CsRb$_{2}$BiV$_{2}$O$_{8}$ [P$\bar{3}$m1, #164] was studied in DFT-r2SCAN, where its calculated E$_{g}$ equals 3.74 eV. Within DFT-HSE06, LaInTe$_{2}$ [R$\bar{3}$m, #166] is found to have a calculated E$_{g}$ of 0.60 eV.